Computed values

TaW2MoCo2 (Fmm2)
functional: DFT-PBEsol
electron-phonon resistivity at 300 K: 61.0 uOhm cm

Nb2VZrN4 (#156), in the unit cell of ZrTaNb2N4
functional: TPSS
DOS within ~0.2 eV of EF: 0.285 states/eV per atom

ZnBi2ZrO6 (R3)
functional: TM
calculated lowest direct band-gap energy E_dir: 3.118 eV

OsNaO3 (#167)
functional: DFT-PBEsol
lowest Γ-point phonon frequency excluding acoustic modes (imaginary reported as negative): 82.98 cm⁻¹

TiZrS4Br3Cl (#1)
functional: vdW-DF-C09
E_form: -1.46 eV per atom

RaSrBr4 (R-3m), +3% biaxial strain in the (0001) plane, other dimensions held
functional: DFT (r2SCAN)
mean nearest-neighbour (NN) spacing: 3.290 Å
shortest bond length from Br to its first coordination sphere: 3.185 Å
longest Br–neighbour distance in the first coordination sphere: 3.932 Å

AlB4N5 (I-4)
functional: GFN1-xTB (tight binding)
bulk modulus B0: 298 GPa

K4HClBr2 (#10), (001) biaxial strain, ε∥ = +2.25%, ε⊥ = 0
functional: DFT-PBEsol
ε(0): 8.5